First-principles data

An O atom (bonded to 2 In and 2 Zn; 2.23 Å from the defect) at an O vacancy (charge +2; the missing O was bonded to 5 Zn; nearest metals Zn at 2.0 Å, Zn at 2.1 Å, Zn at 2.1 Å, Zn at 2.5 Å and Zn at 2.5 Å) in amorphous indium zinc oxide with an atomic In:Zn ratio of 1:2 was studied in DFT (r2SCAN) (remark: not checked against measurements; a learned potential made the glass; includes a lasting rearrangement of the glass; without the cell's charged background, about 0.2 eV higher per unit of positive charge; with the core hole its sign may differ), where its initial-state O 1s binding-energy shift (relative to its element's mean in the defect-free film) equals 0.14 eV and its initial-state O 1s binding-energy shift (relative to the same atom without the defect) equals 0.26 eV.
An O atom (bonded to 2 In and 1 Ga; to 3 In and 1 Ga without the defect; 3.73 Å from the defect) at interstitial H (charge -1; as a hydroxyl; nearest metals Ga at 2.3 Å, In at 2.5 Å, In at 2.5 Å, In at 2.8 Å and Ga at 3.1 Å) in amorphous indium gallium oxide with an atomic In:Ga ratio of 1:2 was studied in DFT (r2SCAN) (remark: not checked against measurements; a learned potential made the glass; metals trap two of the electrons, and in HSE06 such forms are almost never as stable as charge +1; includes a lasting rearrangement of the glass; without the cell's charged background, about 0.2 eV higher per unit of positive charge; with the core hole its sign may differ), where its initial-state O 1s binding-energy shift (relative to its element's mean in the defect-free film) equals -0.19 eV and its initial-state O 1s binding-energy shift (relative to the same atom without the defect) equals 0.13 eV.
Within DFT (r2SCAN), an O atom (bonded to 2 Ga and 1 Zn; 3.29 Å from the defect) at interstitial H (charge -1; as H on metal; nearest metals Ga at 1.6 Å, Zn at 1.8 Å, Ga at 2.8 Å, Ga at 2.9 Å and Ga at 3.0 Å) in amorphous In-Ga-Zn-O (In:Ga:Zn = 1:4:1) (remark: not checked against measurements; a learned potential made the glass; usually not the lowest form at this charge; without the cell's charged background, about 0.2 eV higher per unit of positive charge; with the core hole its sign may differ) is found to have an initial-state O 1s binding-energy shift (relative to its element's mean in the defect-free film) of -0.97 eV and an initial-state O 1s binding-energy shift (relative to the same atom without the defect) of -0.43 eV.
An O atom (bonded to 1 Ga and 2 Zn; 2.84 Å from the defect) at an O vacancy holding one H (charge +1; as H on metal; the missing O was bonded to 2 Ga and 1 Zn; nearest metals Ga at 1.9 Å, Zn at 2.0 Å, Ga at 2.5 Å, Ga at 2.5 Å and Zn at 3.5 Å) in amorphous gallium zinc oxide with an atomic Ga:Zn ratio of 2:1 was studied in DFT (r2SCAN) (remark: not checked against measurements; a learned potential made the glass; includes a lasting rearrangement of the glass; without the cell's charged background, about 0.2 eV higher per unit of positive charge; with the core hole its sign may differ), where its initial-state O 1s binding-energy shift (relative to its element's mean in the defect-free film) equals -0.65 eV and its initial-state O 1s binding-energy shift (relative to the same atom without the defect) equals 0.23 eV.
Within DFT (r2SCAN), an O atom (bonded to 3 In and 1 Zn; to 2 In and 1 Zn without the defect; 3.17 Å from the defect) at an O vacancy holding one H (charge -1; as H on metal; the missing O was bonded to 1 In, 2 Ga and 1 Zn; nearest metals Ga at 1.6 Å, Ga at 1.8 Å, Zn at 2.5 Å, In at 2.8 Å and Ga at 3.3 Å) in amorphous In-Ga-Zn-O (In:Ga:Zn = 2:3:1) (remark: not checked against measurements; a learned potential made the glass; metals trap two of the electrons, and in HSE06 such forms are almost never as stable as charge +1; without the cell's charged background, about 0.2 eV higher per unit of positive charge; with the core hole its sign may differ) is found to have an initial-state O 1s binding-energy shift (relative to its element's mean in the defect-free film) of 0.12 eV and an initial-state O 1s binding-energy shift (relative to the same atom without the defect) of 0.25 eV.
An O atom (bonded to 2 Ga; 1.71 Å from the defect) at interstitial H (charge +1; as a hydroxyl; nearest metals Ga at 2.3 Å, Ga at 2.3 Å, Ga at 2.5 Å, Ga at 3.3 Å and Ga at 3.3 Å) in amorphous gallium zinc oxide with an atomic Ga:Zn ratio of 5:1 was studied in DFT (r2SCAN) (remark: not checked against measurements; a learned potential made the glass; without the cell's charged background, about 0.2 eV higher per unit of positive charge; with the core hole its sign may differ), where its initial-state O 1s binding-energy shift (relative to its element's mean in the defect-free film) equals -0.25 eV and its initial-state O 1s binding-energy shift (relative to the same atom without the defect) equals 0.33 eV.
An O atom (neighbours Ga at 1.86 Å (which has 4 O), Ga at 1.88 Å (4 O), Ga at 1.99 Å (5 O)) in amorphous gallium zinc oxide with an atomic Ga:Zn ratio of 1:1 (undefected host, quenched structure no. 6) was studied in DFT (r2SCAN) (remark: not checked against measurements; a learned potential made the glass), where its initial-state O 1s binding-energy shift (relative to its element's mean in the defect-free film) equals 0.23 eV.
Within DFT (r2SCAN), an O atom (bonded to 2 In and 2 Ga; 2.28 Å from the defect) at an O vacancy (charge +2; the missing O was bonded to 3 In and 1 Ga; nearest metals In at 2.2 Å, Ga at 2.2 Å, In at 2.3 Å, In at 2.5 Å and In at 3.3 Å) in amorphous indium gallium oxide with an atomic In:Ga ratio of 3:1 (remark: not checked against measurements; a learned potential made the glass; the structure isn't a minimum in HSE06; without the cell's charged background, about 0.2 eV higher per unit of positive charge; with the core hole its sign may differ) is found to have an initial-state O 1s binding-energy shift (relative to its element's mean in the defect-free film) of 0.75 eV and an initial-state O 1s binding-energy shift (relative to the same atom without the defect) of 0.84 eV.
An O atom (bonded to 4 In; 2.94 Å from the defect) at interstitial H (charge +1; as a hydroxyl; nearest metals In at 2.3 Å, In at 2.6 Å, In at 2.7 Å, In at 2.7 Å and Ga at 3.0 Å) in amorphous indium gallium oxide with an atomic In:Ga ratio of 2:1 was studied in DFT (r2SCAN) (remark: not checked against measurements; a learned potential made the glass; without the cell's charged background, about 0.2 eV higher per unit of positive charge; with the core hole its sign may differ), where its initial-state O 1s binding-energy shift (relative to its element's mean in the defect-free film) equals 0.00 eV and its initial-state O 1s binding-energy shift (relative to the same atom without the defect) equals 0.02 eV.
Within DFT (r2SCAN), an O atom (bonded to 3 In; 3.07 Å from the defect) at an O vacancy holding one H (charge -1; as H on metal; the missing O was bonded to 3 In; nearest metals In at 1.8 Å, In at 2.1 Å, In at 2.7 Å, In at 3.5 Å and In at 3.6 Å) in amorphous indium zinc oxide with an atomic In:Zn ratio of 2:1 (remark: not checked against measurements; a learned potential made the glass; it may ionize in a larger cell; metals trap two of the electrons, and in HSE06 such forms are almost never as stable as charge +1; without the cell's charged background, about 0.2 eV higher per unit of positive charge; with the core hole its sign may differ) is found to have an initial-state O 1s binding-energy shift (relative to its element's mean in the defect-free film) of -0.22 eV and an initial-state O 1s binding-energy shift (relative to the same atom without the defect) of 0.01 eV.
Within DFT (r2SCAN), an O atom (bonded to 1 Ga and 3 Zn; 3.74 Å from the defect) at interstitial H (charge -1; as H on metal; nearest metals Zn at 1.6 Å, Zn at 1.8 Å, Ga at 3.2 Å, Ga at 3.4 Å and Zn at 3.5 Å) in amorphous Ga-Zn oxide (Ga:Zn = 1:2) (remark: not checked against measurements; a learned potential made the glass; usually not the lowest form at this charge; includes a lasting rearrangement of the glass; without the cell's charged background, about 0.2 eV higher per unit of positive charge; with the core hole its sign may differ) is found to have an initial-state O 1s binding-energy shift (relative to its element's mean in the defect-free film) of 0.09 eV and an initial-state O 1s binding-energy shift (relative to the same atom without the defect) of -0.07 eV.
An O atom (bonded to 2 In, 1 Ga and 1 Zn; 3.71 Å from the defect) at interstitial H (charge -1; as a hydroxyl; nearest metals Zn at 2.4 Å, Zn at 2.7 Å, In at 2.7 Å, In at 2.9 Å and In at 2.9 Å) in amorphous In-Ga-Zn-O (In:Ga:Zn = 3:1:1) was studied in DFT (r2SCAN) (remark: not checked against measurements; a learned potential made the glass; metals trap two of the electrons, and in HSE06 such forms are almost never as stable as charge +1; includes a lasting rearrangement of the glass; without the cell's charged background, about 0.2 eV higher per unit of positive charge; with the core hole its sign may differ), where its initial-state O 1s binding-energy shift (relative to its element's mean in the defect-free film) equals 0.41 eV and its initial-state O 1s binding-energy shift (relative to the same atom without the defect) equals -0.23 eV.
An O atom (bonded to 1 Ga and 2 Zn; 2.82 Å from the defect) at an O vacancy (charge +2; the missing O was bonded to 2 Ga and 1 Zn; nearest metals Ga at 2.0 Å, Zn at 2.5 Å, Zn at 3.1 Å, Ga at 3.2 Å and Zn at 3.4 Å) in amorphous In-Ga-Zn oxide (In:Ga:Zn = 1:3:6) was studied in DFT (r2SCAN) (remark: not checked against measurements; a learned potential made the glass; includes a lasting rearrangement of the glass; without the cell's charged background, about 0.2 eV higher per unit of positive charge; with the core hole its sign may differ), where its initial-state O 1s binding-energy shift (relative to its element's mean in the defect-free film) equals 0.04 eV and its initial-state O 1s binding-energy shift (relative to the same atom without the defect) equals 0.19 eV.
Within DFT (r2SCAN), an O atom (bonded to 3 In; to 4 In without the defect; 3.21 Å from the defect) at interstitial H (charge -1; as a hydroxyl; nearest metals In at 2.6 Å, In at 2.7 Å, In at 2.7 Å, In at 2.7 Å and In at 2.7 Å) in amorphous In-Ga-Zn oxide (In:Ga:Zn = 4:1:1) (remark: not checked against measurements; a learned potential made the glass; the structure isn't a minimum in HSE06; it may ionize in a larger cell; metals trap two of the electrons, and in HSE06 such forms are almost never as stable as charge +1; without the cell's charged background, about 0.2 eV higher per unit of positive charge; with the core hole its sign may differ) is found to have an initial-state O 1s binding-energy shift (relative to its element's mean in the defect-free film) of -0.27 eV and an initial-state O 1s binding-energy shift (relative to the same atom without the defect) of -0.40 eV.
Within DFT (r2SCAN), an O atom (bonded to 1 In, 1 Ga and 1 Zn; 3.05 Å from the defect) at an O vacancy (charge 0; the missing O was bonded to 2 In and 2 Zn; nearest metals In at 1.9 Å, In at 1.9 Å, Zn at 2.2 Å, Zn at 2.3 Å and Ga at 3.4 Å) in amorphous InGaZnO4 (cooled at 3 K/ps) (remark: not checked against measurements; a learned potential made the glass; with the core hole its sign may differ) is found to have an initial-state O 1s binding-energy shift (relative to its element's mean in the defect-free film) of -0.04 eV and an initial-state O 1s binding-energy shift (relative to the same atom without the defect) of 0.25 eV.
Within DFT (r2SCAN), an O atom (bonded to 3 Ga; 3.68 Å from the defect) at interstitial H (charge -1; as a hydroxyl; nearest metals Ga at 2.4 Å, Ga at 2.4 Å, Ga at 2.5 Å, Ga at 3.0 Å and Ga at 3.2 Å) in a-Ga2O3 (remark: not checked against measurements; a learned potential made the glass; metals trap two of the electrons; without the cell's charged background, about 0.2 eV higher per unit of positive charge; with the core hole its sign may differ) is found to have an initial-state O 1s binding-energy shift (relative to its element's mean in the defect-free film) of -0.53 eV and an initial-state O 1s binding-energy shift (relative to the same atom without the defect) of 0.08 eV.
An O atom (bonded to 1 In and 2 Zn; 2.59 Å from the defect) at an O vacancy (charge +2; the missing O was bonded to 1 In and 2 Zn; nearest metals Zn at 2.0 Å, Zn at 2.1 Å, In at 2.3 Å, Zn at 3.2 Å and In at 3.6 Å) in amorphous In-Zn oxide (In:Zn = 5:1) was studied in DFT (r2SCAN) (remark: not checked against measurements; a learned potential made the glass; without the cell's charged background, about 0.2 eV higher per unit of positive charge; with the core hole its sign may differ), where its initial-state O 1s binding-energy shift (relative to its element's mean in the defect-free film) equals 0.13 eV and its initial-state O 1s binding-energy shift (relative to the same atom without the defect) equals 0.56 eV.
An O atom (bonded to 4 In; to 3 In without the defect; 2.87 Å from the defect) at an O vacancy holding one H (charge -1; as H on metal; the missing O was bonded to 4 In; nearest metals In at 1.9 Å, In at 2.2 Å, In at 2.4 Å, In at 2.4 Å and In at 3.4 Å) in amorphous In2O3 was studied in DFT (r2SCAN) (remark: not checked against measurements; a learned potential made the glass; it may ionize in a larger cell; metals trap two of the electrons, and in HSE06 such forms are almost never as stable as charge +1; includes a lasting rearrangement of the glass; without the cell's charged background, about 0.2 eV higher per unit of positive charge; with the core hole its sign may differ), where its initial-state O 1s binding-energy shift (relative to its element's mean in the defect-free film) equals -0.39 eV and its initial-state O 1s binding-energy shift (relative to the same atom without the defect) equals 0.21 eV.